Computed values

We ran B2GP-PLYP-D3(BJ)//ωB97X-D3(BJ) on the gas-phase dissociative ionization e⁻ + CrO2Br2 → CrOBr2 + O⁺ + 2 e⁻ (remark: not checked against measurements; the double hybrid and the other functionals disagree; spin-contaminated) and found that its thermochemical threshold at 0 K is 19.71 eV.
When interstitial P in zinc-blende AlAs [F-43m] (in the lowest form on its migration path) is calculated with r2SCAN meta-GGA (remark: a rival form or path lies close; not checked against measurements), the V_rel (q = +1, E_F = VBM) is 21.8 Å3 and the relaxation volume for q = +1, E_F at the CBM is 18.6 Å3.